Simulation summary

According to r²SCAN+rVV10, CaTl5PbH (space group P4/nmm) has a transport spin polarisation Pt (negative for minority spin) of 0.0 %, an rms Fermi velocity of 7.59 10⁵ m/s, a lowest plasma frequency ωp along any direction of 1.40 eV, a ρ0λ of 19.4 10⁻¹⁶ Ω m², a resistivity–mean free path product along the most favorable axis of 13.7 10⁻¹⁶ Ω m² and a ρ0λ along the worst transport axis of 114.8 10⁻¹⁶ Ω m².

According to r2SCAN meta-GGA, BaSi3 (space group P63/mmc) has an enthalpy of formation of -0.23 eV/atom.

At the GGA-PBEsol level, K3PdC2 (space group Pmmm) shows a V/N of 32.2 Å^3/atom.

According to r2SCAN meta-GGA, NaBa2TcH6 (space group Fm-3m) has a density of 4.90 g/cm3, an energy above the convex hull of competing phases of -32 meV per atom and an E_coh per atom of 3.05 eV/atom.